Calculated properties

Task: estimate the r2SCAN on HSE06 geometries result for Cl on O's site next to interstitial F in monoclinic ZrO2 (P21/c) (charge -1, spin 1/2, on the O site with 3 Zr at a mean 2.09 Å, about C1 symmetry, nucleus: Zr with 7 O at 2.06 to 2.28 Å, 3.16 Å from the atom with the most spin) (remark: hardly checked against measurements for such a metal; the orbital term is left out, and may be large; the isotropic part lacks core polarization; in a test radical the isotropic part was over 25% off the all-electron value).
Answer: ⁹¹Zr anisotropic hyperfine coupling constant b (A∥ = a + 2b) -5.00 MHz